Calculated properties

BaIn₂Se₄ (barium indium selenide) (Pnma); r2SCAN+rVV10; volume 26.7 Å³ per atom
Y₃NiSb₃ (yttrium nickel antimonide) (P4/nmm); r²SCAN; magnetic moment 0.00 μB per atom
Al8SnO14 (C2/m); r²SCAN; volume 10.1 Å³ per atom
olivine-type Mg₂SiSe₄; r2SCAN+rVV10; volume 23.1 Å³ per atom
AlGe₈ (aluminum germanide) (C2/m); r²SCAN; density 4.94 g/cm³; cohesive energy 3.82 eV/atom; states at Fermi level 0.026 per eV per atom
CaBiZnO2(AsO4) (Pnma), (111) surface; r²SCAN; surface energy 0.80 J/m²
TaTe₂ (tantalum telluride) (C2/m); r2SCAN+D4; shear modulus 25 GPa; Young's modulus 63 GPa
Ti-Pd compound Ti₂Pd₅ (C2/c), (110)-oriented surface; r²SCAN; work function 4.41 eV
MnAlAs2 (P3m1); r²SCAN; largest atomic moment 3.99 μB; magnetisation 0.56 T; size of the spin polarisation at Fermi level 100 %; lead of parallel spins over the best other order 23.5 meV per magnetic atom
La-Ni-Cu compound La₂NiCu₂ (Cmcm), (010)-oriented surface, spin polarization neglected; r²SCAN; surface energy 0.62 J/m²
MgMoO4 (P-1); r2SCAN+rVV10; formation energy -2.51 eV per atom; vs experiment: MgMoO4 (C2/m): formation enthalpy -341.2 kcal/mol, or -2.466 eV/atom (298 K, EMF)
Zr-Co-Zn compound ZrCoZn₂ (I4/mmm); r²SCAN; largest atomic moment 1.72 μB; magnetisation 0.00 T; size of the spin polarisation at Fermi level 0.00 %; lead of parallel spins over the best other order -164 meV per magnetic atom